reaction step from Al(CH<sub>3</sub>)<sub>2</sub>* and MoOCl<sub>4</sub>* to Al(CH<sub>3</sub>)<sub>2</sub>Cl* and MoOCl<sub>3</sub>* on the Mo(111) facet | rev-vdW-DF2 (remark: a reactant or product has no intact minimum) | transition-state Mo–Cl bond length for the bond being broken: 2.75 Å | r(Al···Cl) of the newly forming bond in the transition structure: 2.62 Å | magnitude of the imaginary vibrational wavenumber at the saddle point, slab kept rigid: 119 cm⁻¹ | q<sub>ads</sub>(TS), net Bader charge: -1.94 e